Simulation summary

triclinic Rb2U3O8(TeO3)2 [P-1]; DFT-r2SCAN; Pugh's ratio B/G 1.55; longitudinal speed of sound 3.03 km/s; shear wave velocity 1.78 km/s; v_m 1.98 km/s; Debye temperature T_D 224 K; minimum lattice thermal conductivity 0.53 W m-1 K-1
rhombohedral Sn2BiAs [R-3m]; r²SCAN+rVV10; C11 97.0 GPa; C12 39.5 GPa; C13 52.7 GPa; C33 78.4 GPa; C44 41.8 GPa; C14 22.6 GPa
monoclinic YPd8Ag2 [C2/m]; DFT-r2SCAN; N_4d(E_F) of Y in states/(eV·Y atom) 0.18; N_4d(E_F) of Pd in states/(eV·Pd atom) 0.66; N_4d(E_F) of Ag in states/(eV·Ag atom) 0.074
tetragonal Ca2RuPt3Ge4 [P-4m2]; DFT-r2SCAN; real part of the dielectric constant at a wavelength of 633 nm -4.4; imaginary part of the relative permittivity at 633 nm 19
orthorhombic BaSrGaAl [Amm2]; DFT-r2SCAN; dip position in the reflection spectrum 400 nm; reflectance at the dip minimum 36 %
rhombohedral Au6Zn12Ga [R-3]; DFT-r2SCAN; imaginary part of the interband dielectric function at 3 eV 13; imaginary part of the interband dielectric function at 5 eV 3.3
monoclinic La2BiO5 [C2]; DFT-r2SCAN; effective mass of holes in a direction inclined at 17° to [10−1] 3.5 mₑ; effective mass of holes in a direction inclined at 17° to [101] 4.4 mₑ; b-axis hole mass m_h,b 12 mₑ
orthorhombic Co5Pt [Amm2]; DFT-r2SCAN; magnitude of the Co spin magnetic moment with spin-orbit coupling 1.98 μB; magnitude of the Pt spin magnetic moment with spin-orbit coupling 0.41 μB; total spin magnetic moment with spin-orbit coupling 9.58 μB per formula unit
rhombohedral PtGaO2 [R-3m]; DFT-r2SCAN; optical absorption per unit volume of a small spherical particle in water between 400 and 700 nm 21 μm²/μm³; optical absorption per unit volume of a small spherical particle in water between 700 and 1350 nm 7.8 μm²/μm³
TiCoAl2 [Cmcm]; DFT-r2SCAN; average Bader charge of Ti 1.31 e; average Bader charge of Co -3.57 e; average Bader charge of Al 1.13 e
hexagonal CaSeO4 (calcium selenate) [P6422]; DFT-r2SCAN; electron DOS effective mass 0.61 mₑ; N_C (300 K) 1.2e+19 cm^-3; gap to the next-higher conduction band 1.14 eV; valence-band hole effective mass 5.2 mₑ; hole DOS mass m_dh 4.5 mₑ; valence band effective density of states N_v at room temperature 2.4e+20 cm^-3
orthorhombic Cr2C (dichromium carbide) [Pbcn]; DFT-r2SCAN; C11 246 GPa; C12 68.6 GPa; C13 72.5 GPa; C22 307 GPa; C23 66.1 GPa; C33 298 GPa
MgPtO3 [Cmcm]; DFT-r2SCAN; energy above the hull (EAH) 80 meV atom⁻¹; crystal binding energy relative to isolated atoms 4.70 eV atom⁻¹; ρ 8.76 g cm⁻³; heat of formation with spin-orbit effects included -1.530 eV atom⁻¹
hexagonal Mg14ZnAl [P-6m2]; DFT-r2SCAN; modulus of elasticity in shear 23.1 GPa; Young modulus 58.9 GPa; Poisson coefficient 0.27; ρ 2.10 g cm⁻³; bulk modulus 43.0 GPa; universal anisotropy 0.10
cubic V3Zn3C [Fd-3m]; DFT-r2SCAN; compression modulus 176 GPa
triclinic C4H16B5NO11 [P1]; r²SCAN+rVV10 shifted to the HSE06 gap; static refractive index n(0) 1.49; high-frequency relative permittivity 2.23; refractive index n (λ = 589 nm) 1.50; static electronic birefringence 0.044; birefringence at 589 nm 0.045; constringence 83
monoclinic Ti4Ni2In5 [P2/m]; DFT-r2SCAN; compression modulus 103 GPa
PdIn [Pm-3m]; DFT-r2SCAN; bare Drude plasma energy 8.00 eV; lowest plasmon energy 11.58 eV; Q_LSP (−ε′/ε″) at 633 nm 0.58; percentage of solar radiation absorbed by an opaque slab 30 %; visible light transmittance of a 10 nm film 45 %; avg. Im ε_inter for λ from 800 to 2500 nm 1.7
trigonal LuFePoO6 [P-31c]; r²SCAN+U; Lu 5d orbital occupancy per atom 1.1; Lu 5d-band center vs. VBM (occupied states) -2.94 eV; Lu 4f orbital occupancy per atom 14; Lu 4f-band center vs. VBM (occupied states) -2.11 eV; Fe 3d orbital occupancy per atom 5.6; Fe 3d-band center vs. VBM (occupied states) -5.51 eV
monoclinic VOBrCl [C2]; r²SCAN+U+rVV10; E_form -1.62 eV atom⁻¹
rhombohedral EuMn(CO3)2 [R-3]; DFT-HSE06; theoretical min. direct gap 3.08 eV
orthorhombic CaNiPuS3 [Cmcm]; DFT-r2SCAN; Ca-site V_zz -1.63 ×10²¹ V/m²; calcium electric field gradient (EFG) asymmetry parameter 0.97; Ca quadrupolar coupling constant C_Q (absolute value) 1.61 MHz; highest ν_NQR(Ca) 0.310 MHz; Ni-site V_zz -2.07 ×10²¹ V/m²; nickel electric field gradient (EFG) asymmetry parameter 0.90
monoclinic C4H14N2O6S2Zn [C2/c]; r²SCAN+rVV10; theoretical min. direct gap 5.13 eV
orthorhombic SrAu4Si2 [Cmmm]; DFT-r2SCAN; compression modulus 96 GPa
tetragonal Y2HfAs3 [I4/mmm]; DFT-r2SCAN; imaginary part of the interband dielectric function at 3 eV 11; imaginary part of the interband dielectric function at 5 eV 9.6
monoclinic RhTi4S8 [C2/m]; DFT-r2SCAN; C11 122 GPa; C12 44.0 GPa; C13 39.0 GPa; C22 164 GPa; C23 43.3 GPa; C33 163 GPa
monoclinic Sr2EuI6 [C2/m]; r²SCAN+rVV10; volume 44.9 Å^3/atom
rhombohedral KPaN2 [R-3m]; DFT-r2SCAN; energy above the hull (EAH) 0.0 meV atom⁻¹; crystal binding energy relative to isolated atoms 5.61 eV atom⁻¹; ρ 6.92 g cm⁻³; heat of formation with spin-orbit effects included -1.433 eV atom⁻¹
tetragonal BaRhAl6 [P4/mmm]; DFT-r2SCAN; E_form -0.44 eV atom⁻¹
rhombohedral MgGa2Se2S2 [R-3m]; r²SCAN+rVV10; average Bader charge of Mg 1.70 e; average Bader charge of Ga 1.15 e; average Bader charge of Se -0.74 e; average Bader charge of S -1.27 e
olivine LiScGeO4; DFT-r2SCAN; Sc 3d orbital occupancy per atom 1.1; Sc 3d-band center vs. VBM (occupied states) -2.44 eV; Ge 4s orbital occupancy per atom 0.5; Ge 4s-band center vs. VBM (occupied states) -6.36 eV; Ge 4p orbital occupancy per atom 1.0; Ge 4p-band center vs. VBM (occupied states) -3.61 eV
triclinic Mg3Mn3O4(BO3)2 [P1]; r²SCAN+U shifted to the HSE06 gap; RI at 589 nm (vibration direction 27° from a) 1.95; refractive index at 589 nm at 42° to the c axis 2.07; refractive index at 589 nm at 49° to the c axis 2.21